- BaZn2Ga (space group R-3m): r2SCAN meta-GGA 400–700 nm absorption cross section per volume of a sphere in water in the small-particle limit 16 μm²/μm³, 700–1350 nm absorption cross section per volume of a sphere in water in the small-particle limit 8.1 μm²/μm³
- SrAgP2O7 (space group P21/c): r2SCAN meta-GGA formation energy -2.32 eV per atom
- Tb2TeS2 (space group Immm): r²SCAN+rVV10 principal component of the electric field gradient at the tellurium site -5.50 ×10²¹ V/m², electric field gradient asymmetry η at the tellurium nucleus 0.82, principal component of the electric field gradient at the sulfur site 0.20 ×10²¹ V/m², electric field gradient asymmetry η at the sulfur nucleus 0.28, abs(C_Q) for S 0.342 MHz, max. NQR freq. (S) 0.173 MHz
- CuMgTi(PO4)3 (space group R3c): r2SCAN meta-GGA bulk modulus K 137 GPa
- ScZn2 (space group P63/mmc): r2SCAN meta-GGA ρ × λ (worst axis) 17.9 ×10⁻¹⁶ Ω m²
- Li2TlRhF6 (space group C2/c): r²SCAN shifted to the HSE06 gap long-wavelength index of refraction 1.67, optical permittivity ε_opt 2.79, RI at 589 nm 1.69, optical anisotropy Δn in the long-wavelength limit 0.069, Δn(589 nm) 0.078, Abbe no. 39
- L12 Pt3Zn (space group Pm-3m): r2SCAN meta-GGA unscreened plasma frequency 6.54 eV, RMS Fermi velocity 5.10 ×10⁵ m/s, ρ·λ 6.74 ×10⁻¹⁶ Ω m²
- ZrTi4Ru (space group C2/m): r2SCAN meta-GGA shortest Ti–Ru distance 2.52 angstrom, shortest Zr–Ru distance 2.79 angstrom